Simulation summary

formula	functional	remark	log10 of an upper bound on the high-pressure rate constant in s⁻¹ (200 °C)
gas-phase reaction Ru(CO)4(PF3) → Ru(CO)3(PF3) + CO	a collision-limit estimate on r2SCAN-D4//PBE0-D3(BJ)	not checked against measurements	0.7